Calculated properties

According to DFT (r2SCAN), Zr5AgPb3 (P63/mcm) has a theoretical energy gap of 0.00 eV.